[r2SCAN+U and HSE06] monoclinic MgFeCr4O8 in Cm (remark: signs depend on the cell's orientation): piezoelectric strain coefficient (d11) = 0.3 pC/N, piezoelectric strain coefficient (d12) = 0.4 pC/N, piezoelectric strain coefficient (d13) = -0.7 pC/N, piezoelectric strain coefficient (d15) = -0.4 pC/N, piezoelectric strain coefficient (d24) = -1.5 pC/N, piezoelectric strain coefficient (d26) = -2.6 pC/N